{"formula": "elemental tin", "sg": "No. 225", "xc": "MACE-MPA-0 (machine-learned potential)", "energy relative to the β-Sn phase [meV per atom]": 19.05}
{"formula": "Si", "sg": "I4/mmm", "xc": "SCC-DFTB (tight binding)", "remark": "doubtful: it relaxed to a cell whose proportions differ from the given one's by over 8%", "energy relative to the β-Sn phase [meV per atom]": 352.3}